First-principles data

## Hf5Sn2C3 (space group R-3m, No. 166), (01-12) surface plane
r2SCAN results
work function: 3.69 eV

## Ce2Ni21B6 (space group Fm-3m), (110) surface, no spin
r2SCAN results
work function: 4.46 eV

## Ba2Au3Pb5 (space group Ibam, No. 72), (101) surface plane
r2SCAN results
work function: 3.58 eV

## BaGaGe (space group P6_3/mmc, No. 194), (11-28) surface plane
r2SCAN results
work function: 3.09 eV

## Ta4ZnB (space group P4/mcc, No. 124), (100) surface plane
r2SCAN results
work function: 4.27 eV

## Ti6AuSn (space group Pm-3, No. 200), (111) surface plane
r2SCAN results
work function: 3.69 eV

## α-Sn (space group Fd-3m), (110) surface
r²SCAN+rVV10 results
work function: 4.45 eV
experiment: Sn (β, I41/amd): work function = 4.5 eV (outgassed surface, photoelectric threshold)

## LaPd2Au (space group P4/mmm, No. 123), (201) surface plane
r2SCAN results
work function: 3.47 eV